{"compound": "AgI", "space_group": "P63mc", "method": "PBEsol, with HSE06's band energies", "acoustic-phonon resistivity share ρ_ac/ρ for electrons (nearest 5%) [%]": 0.00, "electron transport relaxation time τ_e [fs]": 19, "electron mobility along the highest-mobility axis (full matrix elements) [cm²/Vs]": 180, "abs(S) at n_e = 10¹⁸ cm⁻³ (same model) [μV K⁻¹]": 330, "conduction-band density-of-states mass from the HSE06 band structure [m_e]": 0.25, "electron mobility perpendicular to the c axis in a tetragonal, trigonal or hexagonal crystal [cm²/Vs]": 99}
{"compound": "Zn2VN3", "space_group": "Cmc21", "method": "PBEsol, with HSE06's band energies", "acoustic-phonon resistivity share ρ_ac/ρ for electrons (nearest 5%) [%]": 5, "electron transport relaxation time τ_e [fs]": 57, "electron mobility along the highest-mobility axis (full matrix elements) [cm²/Vs]": 150, "abs(S) at n_e = 10¹⁸ cm⁻³ (same model) [μV K⁻¹]": 420, "conduction-band density-of-states mass from the HSE06 band structure [m_e]": 0.81, "electron weighted mobility μ_w (mobility × DOS mass^(3/2)) [cm²/Vs]": 89}